Computed values

We ran r²SCAN+rVV10 on a surface P atom (bonded to 3 In, and to Si of the adsorbate; 0.4 Å below the adsorbate-free surface's top heavy atom) beside reacted SiHCl3 (split into Cl2HSi (on P) and Cl (on In)) on bare InP(110) (coverage 0.68 per nm²) (remark: other products may be lower) and found that its shortest P–In bond is 2.57 Å, its longest P–In bond is 2.67 Å and its P–Si bond length to the adsorbate is 2.20 Å.

When a Cl atom (bonded to 2 Al) of intact adsorbed [AlMe2Cl]2 on α-cristobalite SiO2(101) with 4.9 single silanols per nm² (coverage 0.61 per nm²) is calculated with PBEsol ΔSCF on r²SCAN+rVV10 geometries (remark: its lab check passed, but had no case like this; partly dissociated, with a bond stretched by over 18%), the binding energy E_b of the chlorine 2p3/2 level with respect to the vacuum level of the surface without adsorbates (calibrated to one measured line) is 205.23 eV.

We ran PBEsol on HSE06 geometries on a Ga–vacancy defect pair (Ga_Si–V_Si) in zincblende Si0.5Ge0.5 (an ordered alloy, charge 0, spin 1/2, about C1 symmetry, nucleus: Ga with 4 Ge at 2.42 to 2.56 Å, part of the defect, 4.38 Å from the atom with the most spin) (remark: rough, as it's sensitive to the k-mesh; the isotropic part lacks core polarization) and found that its isotropic hyperfine parameter a(⁶⁹Ga) is -5.99 MHz and its axial hyperfine coupling constant b of ⁶⁹Ga (with A∥ = a + 2b) is 2.68 MHz.

We ran r²SCAN on r²SCAN+rVV10 geometries on Ru-doped 2H-MoSe2 (P63/mmc) with 4.17% of Mo sites substituted (6.7×10²⁰ cm⁻³) (bulk layered, fixed cell of the undoped crystal (r2SCAN+rVV10), periodic neutral dopants, C2v site, SOC excluded) (remark: not checked against measurements; another form is close in energy, and other methods may prefer it) and found that its doping-induced shift of the lowest VBM-derived level is -0.080 eV, its share of the valence-band-edge spectral weight in the lowest split level is 85 %, its doping-induced shift of the second-lowest VBM-derived level is 0.256 eV and its weight of the second-lowest split VBM level in the spectral function is 11 %.

We ran r²SCAN+rVV10 on one triplet O2 molecule in amorphous MgAl2O4 network (at one cell's bottleneck, in a ring of 5 Al and 5 O atoms, centred 1.21 Å from the nearest atom of the undisturbed glass, closest contact O to Al 2.15 Å) (remark: a learned potential made the glass; bonds of the glass change; the search can miss sites where the gas takes an electron or reacts; for the intact gas, which may also react with the glass; the gas is partly an ion, which semilocal DFT favours; a lower path may be missing) and found that its diffusion jump length λ is 2.8 Å, its maximum net displacement of a glass atom in the jump over the barrier is 0.8 Å, its E_TS − E(shallower site) for that single hop at coarser settings is 0.23 eV and its saddle-point energy of that single hop relative to its lower-energy endpoint (lower-precision settings) is 0.56 eV.

We ran DFT-r2SCAN on Si3Ge (P-4m2) with Zn on 6.25% of the Ge sites (7.5×10²⁰ cm⁻³) (ordered alloy, periodic array of neutral dopants, at the undoped r2SCAN lattice, no spin-orbit coupling) (remark: not checked against measurements; the band is ill-defined at some k-points; the Fermi level is uncertain) and found that its hole Fermi energy measured down from the top of the valence band is 0.414 eV and its distance of the Fermi level below the bottom of the conduction band is 0.816 eV.

We ran rev-vdW-DF2 on SiH4(ad) → SiH3(ad) + H(ad) on RuSi(110) (CsCl prototype, Ru/Si-terminated) with TMM precoverage 2.1 nm⁻² (0.97 nm² cell, tmm: trimethylenemethane) (remark: this method missed its lab check on clean surfaces' barriers; it may split as it lands) and found that its energy barrier for the surface reaction from the adsorbed initial state is 0.31 eV.

When interstitial Na at the perfect screw dislocation in cubic SiC (F-43m, #216) (Burgers vector 1/2⟨110⟩, line along ⟨110⟩, core structure: glide set, reconstructed with a double period, one defect per 12.3 Å of line) is calculated with dielectric-dependent r²SCAN hybrid on r²SCAN geometries (remark: the same calculation in r2SCAN missed its lab check in Si), the defect–dislocation binding energy for q = +1, positive for attraction is 3.55 eV.

We ran LAK ΔSCF on r²SCAN geometries on an O atom (bonded to 2 Al at 1.77 to 1.87 Å and 1 W at 2.53 Å; bonded to the added W; 4.6 Å into the amorphous Al2O3 from the electrode's outer plane) at W on Al's site (2.4 Å into the amorphous Al2O3 from the electrode's outer plane) in a stack of W(110)/a-Al2O3/W(110) stack with 6.2 extra O atoms per nm² (remark: atoms' shifts narrowly missed their lab check; one small model of the interface; the stack has a lower, rebuilt form; includes a wider rearrangement of the stack; the shift's zero is unsure by a few tenths of an eV) and found that its O 1s core-level shift relative to the mean binding energy 3 to 5.5 Å from the metal in defect-free amorphous Al2O3 is -2.17 eV.

We ran HSE06 ΔSCF on r²SCAN+rVV10 geometries on a surface Al atom (bonded to 3 N, and to Xe of the adsorbate; 0.1 Å below the adsorbate-free surface's top heavy atom) beside reacted XeF2 (split into Xe (on Al) and 2 × F (on Al)) on AlN(10-10) (clean surface) (areal coverage of 1.08 per square nanometer) (remark: its lab check passed, but had no case like this; its calibration, in a metal, may not carry over; other products may be lower) and found that its binding energy E_b of the aluminum 2p3/2 level with respect to the vacuum level of the surface without adsorbates (calibrated to one measured line) is 78.16 eV.

When Br-precovered Mo(321) (6.3 Br per nm²) with adsorbed BH3 (cell cross-section 1.11 nm^2) is calculated with optB88-vdW//rev-vdW-DF2 (remark: the same calculation in rev-vdW-DF2 missed its lab check on clean surfaces), the binding energy to the surface (negative if bound) is -2.05 eV and the coverage-induced change in adsorption energy from the clean surface (positive if weaker) is 0.59 eV.

When Nb_6 cluster on the clean MgO(100) surface (lowest-energy structure lying parallel to the surface) is calculated with r²SCAN+rVV10, the minimum Nb–Nb distance within the cluster is 2.21 Å, the shortest distance to a surface O atom is 2.19 Å, the net Bader charge of the cluster is -0.15 e, the Σm_Hirshfeld over the cluster atoms (spin only) is 0.0 μ_B and the E_adh (vs. isolated cluster at its as-adsorbed geometry, positive if bound) is 6.81 eV.

When an ordered monolayer of the phosphonic acid C18H39O3P (R-PO(OH)2 → RPO3* + H2, R = octadecyl) on bare (0001)-oriented cobalt surface (Γ = 3.81 molecules nm⁻², 1/cell) is calculated with BEEF-vdW on rev-vdW-DF2 geometries (remark: not checked against measurements; uncertain by about 0.2 μB), the m_spin(coated FM slab) − m_spin(uncoated FM slab) is 0.3 μB per molecule.

When SiH4* → SiH3* + H* on F-precovered, Si-terminated Mo3Si(110) (17.7 F/nm²) (cell cross-section 1.35 nm^2) is calculated with harmonic transition-state theory on RPBE//rev-vdW-DF2 (remark: the surface itself rearranges; it may split as it lands; the barrier may be too high, as the path starts above the reactants' lowest state; the layer rearranges into a higher form than its reference, and a lower one may exist), the log₁₀ of the forward rate constant k_f (s⁻¹) at 200 °C is -22.0, the log₁₀ of the forward rate constant k_f (s⁻¹) at 300 °C is -16.5 and the log₁₀ of the forward rate constant k_f (s⁻¹) at 400 °C is -12.6.

When Al on Ge's site in alpha-quartz GeO2 (P3121) (net spin 2 μB at charge +1 and 1 μB at charge 0, in a metastable form at charge 0) is calculated with DFT-r2SCAN (remark: one charge would lose its carrier to a band; this method missed its lab check), the ε(1+/0) − E_v is -0.09 eV and the E_c − ε(1+/0) is 4.31 eV.

We ran DFT-r2SCAN on a Zn atom (bonded to 4 O; 2.86 Å from the defect) at an O vacancy holding one H (charge +1; as H on metal; the missing O was bonded to 4 Zn; nearest metals Zn at 2.0 Å, Zn at 2.0 Å, Zn at 2.9 Å, Zn at 2.9 Å and Zn at 3.3 Å) in amorphous In-Ga-Zn oxide (In:Ga:Zn = 1:3:6) (remark: such values missed their lab check; a learned potential made the glass) and found that its ⁶⁷Zn quadrupole coupling C_Q (eQV_zz/h) is 28.0 MHz and its EFG asymmetry parameter η is 0.47.

We ran LDA on rescaled PBEsol geometries on the (221) surface of TiN (Fm-3m) (unreconstructed, vicinal to Ti-ended (111), second lowest-energy edge termination in PBEsol at midway chemical potentials, whose least coordinated atom is Ti with 2 neighbours, with 0.33 fewer N atoms per period than the crystal and its terraces would have) (remark: not checked against measurements) and found that its workfunction is 4.14 eV. When TiN (Fm-3m) is measured, the work function is 3.9 eV (device electrode).

When a La–Ti defect pair (La_Zr–Ti_Hf) in ordered Hf0.5Zr0.5O2 (Pc, #7) (polar orthorhombic, layer-by-layer Hf/Zr ordering on (001), defect charge -1) is calculated with DFT-r2SCAN (remark: such values missed their lab check), the initial-state E_B(defective) − E_B(pristine) for O 1s, averaged over 2 atoms 3.2 Å from the defect center is -0.43 eV, the initial-state O 1s core-level shift ΔE_B with respect to the perfect crystal for the atom at 3.4 Å from the defect centre is 0.06 eV, the initial-state O 1s core-level shift ΔE_B with respect to the perfect crystal for the atom at 3.5 Å from the defect centre is -0.38 eV, the oxygen 1s initial-state core-level shift (CLS) in binding energy with respect to the pristine crystal, for the one atom with the lower value among 2 inequivalent types 3.8 Å from the center of the defect is -0.26 eV, the O 1s BE(defective) − BE(pristine), initial state only, single atom, higher-valued of 2 kinds of site at 3.8 Å from the defect centre is -0.03 eV and the initial-state O 1s core-level shift ΔE_B with respect to the perfect crystal for the atom at 3.9 Å from the defect centre is -0.36 eV.

We ran PBEsol on rescaled r²SCAN geometries on cleavage on the (10-10) plane of hexagonal palladium silicide Pd2Si (P-62m, #189) (isotypic with Fe2P, fracture between layers 1.49 Å apart, one face exposing Pd and Si, the other exposing Pd) (remark: not checked against measurements) and found that its unrelaxed cleavage energy (total for both faces) is 4.07 J/m^2 and its maximum traction under rigid separation (estimated at the r2SCAN peak-traction opening) is 27.1 GPa.

We ran r²SCAN on r²SCAN+rVV10 geometries on the reaction B-O + H2 → B-H + H-O of one molecule with one B-O bond in borosilicate glass with an atomic ratio B:Si = 4:15 (modeled as Si30B8O72) (3 typical bonds, averaged) (remark: the same calculation in r2SCAN+rVV10 missed its lab check on reaction energies; the glass is a bond-switching model; at some sites the attacked bond doesn't fully break) and found that its reaction energy relative to the gas-phase molecule and the pristine glass (negative = exothermic) is 1.05 eV.

When the band of the antisymmetric N-C stretch of CH3 bonded to N (3 modes per cell) at the reacting site after the step Ge-H* + Hf(NMe2)4 → Ge-Hf(NMe2)3* + HNMe2 on (2×1)-reconstructed Ge(100) surface with each dimer atom capped by a single H (supercell cross-section 1.3 nm²) is calculated with r²SCAN+rVV10 (remark: not checked against measurements; the product may have lower forms), the infrared intensity I_⊥ (per cell, field perpendicular to the surface plane) is 22 km/mol.

We ran RPBE//rev-vdW-DF2 on cyclo[CH(O)CHCHCHCHCH]* → C6H6* + O* on Ir(100) and found that its energy barrier for the surface reaction from the adsorbed initial state is 0.26 eV.

We ran DFT-r2SCAN on Zn on Zr's site in amorphous Ru50Zr50 (mean over sites) (remark: not checked against measurements; a learned potential made the glass; only 1 site gave a value; sites were chosen for an easy hop of the host's atom) and found that its solute–vacancy binding energy for an adjacent Zr vacancy (positive = attraction) is -0.06 eV and its vacancy-mediated migration barrier into an adjacent Zr vacancy is 0.26 eV.

When gaseous GaMe2(OPh) (name: dimethyl(phenoxo)gallium) is calculated with G0W0@ωB97X-D3(BJ)//ωB97X-D3(BJ) (remark: not checked against measurements), the binding energy of occupied level 20, counted from the highest, with levels of like energy grouped is 22.7 eV, the binding energy of occupied level 21, counted from the highest, with levels of like energy grouped is 23.3 eV, the binding energy of occupied level 22, counted from the highest, with levels of like energy grouped is 26.0 eV, the binding energy of occupied level 23, counted from the highest, with levels of like energy grouped is 26.0 eV and the binding energy of occupied level 24, counted from the highest, with levels of like energy grouped is 30.6 eV.